DFT results

LiN3 (C2/m) by rev-vdW-DF2 => elastic modulus C33 145 GPa, elastic modulus C44 2.3 GPa, elastic modulus C66 21.3 GPa